First-principles data

- B in place of one Ti atom in the top plane of the Si/Ti-terminated C54-TiSi2(131) surface, unit cell with a < b < c, B leaves the site during geometry optimization: r2SCAN+rVV10 on rescaled rev-vdW-DF2 geometries (remark: the same calculation in rev-vdW-DF2 missed its lab check on pure metals; metastable, as the impurity lies lower away from the site) E$_{subst}$ for B replacing Ti, with μ(B) = E(BH$_{3}$, gas) − (3/2)E(H$_{2}$, gas) and μ(Ti) = E(solid Ti) per atom 1.67 eV
- Ag substituting for one Al atom at a depth of 2.4 Å in Al(111): BEEF-vdW on rescaled rev-vdW-DF2 geometries (remark: the same calculation in rev-vdW-DF2 missed its lab check on pure metals) substitutional formation energy E$_{form}$ (Ag supplied by solid silver, Al removed to solid aluminum) 0.26 eV, energy of segregation from the corresponding site 4.7 Å deep to this site (negative if favorable) -0.03 eV
- C in place of one Ta atom 2.2 Å below the Ta(110) surface, C relaxes off the site: BEEF-vdW on rescaled rev-vdW-DF2 geometries (remark: the same calculation in rev-vdW-DF2 missed its lab check on pure metals; metastable, as a structure with a displaced host atom lies over 1 eV lower) substitutional incorporation energy (C supplied by gaseous CH$_{4}$ minus 2 H$_{2}$, displaced Ta going to crystalline Ta) 2.94 eV, energy of segregation from the corresponding site 4.6 Å deep to this site (negative if favorable) -0.16 eV
- Al-terminated θ-CuAl$_{2}$(001) with one Cu atom 3.5 Å below the surface replaced by H, H sits at the side of the vacancy, whose formation is included: BEEF-vdW on rescaled rev-vdW-DF2 geometries (remark: the same calculation in rev-vdW-DF2 missed its lab check on pure metals) substitution energy (H taken from gaseous ½ H2, Cu returned to solid Cu) 1.58 eV